Calculations on C2N3Zn (space group P-1, #2) with r²SCAN+rVV10 (remark: without LO-TO splitting) yield an ω_max(Γ) of 2307 1/cm.